DFT results

[collision-limit rate theory on PW6B95-D3(BJ)//ωB97X-D3(BJ)] the gas-phase ligand exchange HfH3I + SiH4 → HfH4 + SiH3I (remark: not checked against measurements; no saddle was found, and the real rate may be far lower): decadic logarithm of an upper limit on the reaction rate constant in cm³ per molecule per second at 100 °C in the high-pressure limit = -27.8, decadic logarithm of an upper limit on the reaction rate constant in cm³ per molecule per second at 200 °C in the high-pressure limit = -23.9, decadic logarithm of an upper limit on the reaction rate constant in cm³ per molecule per second at 300 °C in the high-pressure limit = -21.4, decadic logarithm of an upper limit on the reaction rate constant in cm³ per molecule per second at 400 °C in the high-pressure limit = -19.6